Calculated properties

crystal, system, theory, remark, "formation energy of the most stable site plus percolation barrier for migration, charge +1 [eV]"
H_i in amorphous InGaZnO4, "mean over samples, Fermi level at the conduction band minimum, against ½H2", HSE06 (relaxed in HSE06), "a learned potential made the glass; the activation energy is too high, to judge by measurements", 0.36